Crystal  Symmetry  Case  Functional  Remark  Formation energy [eV]
triclinic Pt-Pd-In compound Pt4Pd5In4  P-1, No. 2  neutral Pd antisite on the Pt site (PdPt) (site 1 of 2), supercell size: 26 atoms, reference: pure elements  HSE06  doubtful: it includes the strain energy of another functional's geometry  -0.2
tetragonal Al6PAs5  P-4m2, No. 115  neutral As-site vacancy (VAs) (site 1 of 3), supercell size: 48 atoms, reference: pure elements  PBEsol+D3  doubtful: it includes the strain energy of another functional's geometry  4.1